6H-perovskite Ba₃TmRu₂O₉ by r2SCAN (remark: 4f levels left out) -> energy above hull 0.0 meV/atom, density 7.15 g/cm³, net moment without 4f moments 0.00 μB per formula unit
TiNb (space group P21/m) by r2SCAN -> bulk modulus 126 GPa
orthorhombic Co2 Cu1 Ni5 (space group Immm, orthorhombic) by r2SCAN -> states at the Fermi level per eV per atom of its element (Co 3d) 0.80, states at the Fermi level per eV per atom of its element (Ni 3d) 0.87, states at the Fermi level per eV per atom of its element (Cu 3d) 0.19
orthorhombic Pt1 Rh1 Ru1 Ta1 (space group Pmmm, orthorhombic) by r2SCAN -> calculated band gap 0.00 eV